Computed values

formula & symmetry & functional & formation energy per atom [eV atom⁻¹] \\
\hline
Al$_{2}$CaIr$_{2}$ & P4/nmm, no. 129 & r²SCAN & -0.83 \\
MnNi4Sb & C2/m & r²SCAN & -0.12 \\
Sr2MgPt4Zn3 & P-4m2 & r²SCAN & -0.78 \\
NiPTi & P-62m, no. 189 & r²SCAN & -1.09 \\
Cr$_{2}$Se$_{6}$Ti & C2/m, no. 12 & r2SCAN+rVV10 & -0.85 \\
AsLi$_{7}$N$_{4}$ & P4$_{2}$/nmc, no. 137 & r²SCAN & -0.61 \\
BaCdIn2Cl6 & R-3 & r2SCAN+rVV10 & -1.66 \\
Al$_{7}$S$_{12}$Tl$_{3}$ & P2$_{1}$, no. 4 & r²SCAN & -1.16 \\
B$_{6}$EuNi$_{12}$ & R-3m, no. 166 & r²SCAN & -0.37 \\
C$_{14}$H$_{14}$O$_{4}$ & P-1, no. 2 & r2SCAN+rVV10 & -0.29 \\
AgNi2RuO6 & R3 & r2SCAN+U & -0.92 \\
Cr2MnFeAl2 & P4mm & r²SCAN & -0.08 \\